Computed values

With PBE0-D3(BJ)/SMD//B3LYP-D4, we obtain for rupture of the B-O bond in the BSG cluster model B(OH)F-OSi(OH)3 by 2HF (aq) (3 extra explicit H2O, [preassociated etchant] = 1 M, associative mechanism) (remark: this method missed its lab check; rough, as its top isn't a saddle; a lower path may exist) an activation free energy at 25 °C (largest rise from the reactants or any earlier minimum) of 43.1 kJ mol⁻¹ and a log10 of the Eyring rate constant per bond (s⁻¹) at 25 °C and 1 M preassociated etchant of 5.2.
With r²SCAN-D4/SMD//B3LYP-D4, we obtain for aqueous-phase Si–H scission of SiH2(OH)-H by the OH⁻ ion (3 additional explicit water molecules, 1 M etchant, associative mechanism) (remark: this method missed its lab check) an activation free energy at 25 °C (largest rise from the reactants or any earlier minimum) of 55.3 kJ mol⁻¹ and a base-10 logarithm of the per-bond Eyring rate in s⁻¹ at 25 °C and an etchant concentration of 1 mol L⁻¹ of 3.1.